According to r²SCAN, hexagonal Ir3LaB2 in P6/mmm has a field gradient Vzz (Ir) of 9.44 ×10²¹ V/m² and a field gradient's asymmetry (Ir) of 0.78.

According to r²SCAN, monoclinic Pt2IrRhLa8 in P2/m has a field gradient Vzz (Pt) of -35.6 ×10²¹ V/m² and a field gradient's asymmetry (Pt) of 0.62.

At the r²SCAN level, orthorhombic Au2AgHf in Pmmn shows a field gradient Vzz (Hf) of 2.89 ×10²¹ V/m², a field gradient's asymmetry (Hf) of 0.23, a quadrupole coupling size (Hf) of 235 MHz and a highest NQR line (Hf) of 50.2 MHz.

At the r²SCAN+U+rVV10 level, Tl2CuHgBr6 in C2/m shows a field gradient Vzz (Hg) of -47.2 ×10²¹ V/m², a field gradient's asymmetry (Hg) of 0.16, a quadrupole coupling size (Hg) of 442 MHz and a highest NQR line (Hg) of 222 MHz.

According to r²SCAN, tetragonal IrBa3O6 in P4/mnc has a field gradient Vzz (Ir) of 5.50 ×10²¹ V/m², a field gradient's asymmetry (Ir) of 0.02, a quadrupole coupling size (Ir) of 108 MHz and a highest NQR line (Ir) of 54.2 MHz.

According to r²SCAN+U, tetragonal HgCu2SrBa3Tl2O10 in I4mm has a field gradient Vzz (Hg) of -79.0 ×10²¹ V/m² and a field gradient's asymmetry (Hg) of 0.00.

At the r²SCAN level, tetragonal IrRh2HfB in P4/mmm shows a field gradient Vzz (Hf) of 4.10 ×10²¹ V/m², a quadrupole coupling size (Hf) of 334 MHz, a highest NQR line (Hf) of 71.6 MHz, a field gradient Vzz (Rh) of -2.34 ×10²¹ V/m² and a field gradient's asymmetry (Rh) of 0.60.

At the r²SCAN level, double perovskite IrPr2NaO6 shows a field gradient Vzz (Ir) of 28.7 ×10²¹ V/m² and a field gradient's asymmetry (Ir) of 0.13.

According to r²SCAN, rhombohedral Al3PtTa2 in R-3m has a field gradient Vzz (Pt) of 7.34 ×10²¹ V/m² and a field gradient's asymmetry (Pt) of 0.00.

According to r²SCAN, tetragonal IrRh3Sc4 in I4/mmm has a field gradient Vzz (Ir) of -0.75 ×10²¹ V/m² and a field gradient's asymmetry (Ir) of 0.00.

At the r²SCAN level, monoclinic Ir2Ni2V in C2/m shows a field gradient Vzz (Ir) of -6.16 ×10²¹ V/m², a field gradient's asymmetry (Ir) of 0.50, a quadrupole coupling size (Ir) of 122 MHz and a highest NQR line (Ir) of 63.2 MHz.

At the r²SCAN+rVV10 level, monoclinic AuBa3As in C2/m shows a field gradient Vzz (Au) of 13.0 ×10²¹ V/m², a field gradient's asymmetry (Au) of 0.01, a quadrupole coupling size (Au) of 171 MHz, a highest NQR line (Au) of 85.7 MHz, a field gradient Vzz (As) of -1.98 ×10²¹ V/m² and a field gradient's asymmetry (As) of 0.58.